{"compound": "subsurface interstitial N under the Si-terminated TaSi2(10-12) surface", "system": "the most weakly bound atom of an adsorbed layer of 9.8 N atoms/nm² (10 per cell), with the others left on the surface, most stable site 2.15 to 4.3 Å deep", "method": "BEEF-vdW on rescaled rev-vdW-DF2 geometries", "remark": "the same calculation in rev-vdW-DF2 missed its lab check on pure metals; the layer reconstructs the surface, and other reconstructions may be lower", "energy relative to the N adatom [eV]": 2.00}
{"compound": "Al(CH3)2ClI(ads) → Al(CH3)ClI(ads) + CH3(ads) on η2-phase CuAl(001), Al/Cu-terminated, Miller indices referred to axes b < c < a", "method": "harmonic transition-state theory on optB88-vdW//rev-vdW-DF2", "remark": "the same calculation in rev-vdW-DF2 missed its lab check on barriers", "log10(k_f/s⁻¹) at 200 °C": 1.8, "log10(k_f/s⁻¹) at 300 °C": 3.6, "log10(k_f/s⁻¹) at 400 °C": 4.8, "log10 of the reverse reaction rate per site in s⁻¹ at unit coverages and 300 °C": -0.9}